DFT results

Within HSE06-D3//r2SCAN+rVV10, Hf(NMe2)4 adsorbed on fluorinated bixbyite In2O3(111), with 3.4 bridging F per nm² (0.56 intact molecules per nm²) (remark: not checked against measurements; a bond of the surface opens) is found to have an adsorption energy E_ads (negative = exothermic) of -3.08 eV.

Within rev-vdW-DF2//r2SCAN+rVV10, W(NtBu)2(NMe2)2 adsorbed on amorphous InGaZnO4 with 6.9 OH per nm² (0.43 intact molecules per nm²) (remark: not checked against measurements; partly dissociated, with a bond stretched by over 18%; one small patch, and a learned potential made the glass; the surface is metastable, as it has a lower form; a bond of the surface opens) is found to have an adsorption energy E_ads (negative = exothermic) of -1.82 eV.

Within r2SCAN+rVV10, benzene adsorbed on fluorinated monoclinic HfO2(-111), with 18.3 F per nm² (0.76 intact molecules per nm²) (remark: not checked against measurements; the surface is metastable, as it has a lower form) is found to have an adsorption energy E_ads (negative = exothermic) of -0.57 eV.

Within ωB97M-V//r2SCAN+rVV10, TaCl₅ on amorphous SiO₂ with 4.1 OH/nm² (0.69 intact molecules per nm²) (remark: the same calculation in r2SCAN+rVV10 missed its lab check; one small patch, and a learned potential made the glass; the surface is metastable, as it has a lower form) is found to have an adsorption energy E_ads (negative = exothermic) of -1.25 eV.

Ta(NMe2)5 adsorbed on bare MgO(100) (0.71 intact molecules per nm²) was studied in RPBE-D3//r2SCAN+rVV10 (remark: not checked against measurements), where its adsorption energy E_ads (negative = exothermic) equals -1.21 eV.

Within RPA@PBEsol//r2SCAN+rVV10, AlMe3 adsorbed on hydroxylated α-Al2O3(0001), with 15.3 bridging OH per nm² (coverage 0.73 per nm², intact) (remark: not checked against measurements; counts from the monomer, though the vapour can be largely dimers) is found to have an adsorption energy E_ads (negative = exothermic) of -1.37 eV.

Within r2SCAN+rVV10//rev-vdW-DF2, Si2Cl6 adsorbed on Ni/Si-terminated NiSi(111) (remark: the same calculation in rev-vdW-DF2 missed its lab check) is found to have an E_ads (negative if bound) of -0.58 eV and a formation energy E_f with respect to gaseous HCl, SiH₄ and H₂ of -5.50 eV.

SF₄ on Ru(0001)-(1×1)-H with H in fcc hollow sites (0.99 intact molecules per nm²) was studied in r2SCAN+rVV10 (remark: not checked against measurements), where its adsorption energy E_ads (negative = exothermic) equals -0.33 eV.

Within HSE06-D3//r2SCAN+rVV10, N₂H₄ on a-Si₃N₄ with 4.3 NH₂ and 4.3 NH per nm² (0.86 intact molecules per nm²) (remark: not checked against measurements; one small patch, and a learned potential made the glass; the surface is metastable, as it has a lower form) is found to have an adsorption energy E_ads (negative = exothermic) of -0.84 eV.

RuCp2 adsorbed on a free monolayer of MoS2, with one top S in 16 missing (0.72 intact molecules per nm²) was studied in HSE06-D3//r2SCAN+rVV10 (remark: not checked against measurements; the gap nearly closes, so it's sensitive to the cell and method), where its adsorption energy E_ads (negative = exothermic) equals -0.80 eV.

Within RPBE//rev-vdW-DF2, BCl3 adsorbed on Cu(111) (remark: the same calculation in rev-vdW-DF2 missed its lab check) is found to have an E_ads (negative if bound) of 0.73 eV and a formation energy E_f with respect to gaseous HCl, BH₃ and H₂ of -1.41 eV.

H₂ adsorbed on silicon-terminated CoSi₂(111) after deposition of 13.5 at./nm² of silicon (slab area 1.12 × 10⁻¹⁴ cm² per cell) was studied in RPBE//rev-vdW-DF2 (remark: the same calculation in rev-vdW-DF2 missed its lab check on clean surfaces), where its E_ads (negative if bound) equals 0.02 eV and its change in adsorption energy relative to the clean surface (positive = weaker binding) equals 0.01 eV.

Within rev-vdW-DF2, atomic bromine adsorbed on Si-terminated Mo₅Si₃(110) (remark: this method missed its lab check) is found to have an E_ads (negative if bound) of -3.48 eV and an E_f (vs. HBr(g), H₂(g)) of -1.79 eV.

Ge(100)-(2×1) with one OH and one H on each dimer (OH all on the same side of the row) and adsorbed SiH₄ (0.78 intact molecules per nm²) was studied in RPA@PBEsol//r2SCAN+rVV10 (remark: not checked against measurements), where its adsorption energy E_ads (negative = exothermic) equals -0.23 eV.

Within HSE06-D3//r2SCAN+rVV10, atomic Cl adsorbed on bare NiO(100) (coverage 0.73 per nm²) (remark: not checked against measurements; no Hubbard U) is found to have an adsorption energy E_ads (negative = exothermic) of -1.59 eV and an adsorption energy E_ads, with ½ E(Cl₂) as the adsorbate reference of -0.28 eV.

CH3F adsorbed on Si-terminated NiSi2(111) was studied in r2SCAN+rVV10//rev-vdW-DF2 (remark: the same calculation in rev-vdW-DF2 missed its lab check), where its E_ads (negative if bound) equals -0.18 eV and its formation energy E_f with respect to gaseous CH₄, HF and H₂ equals 1.02 eV.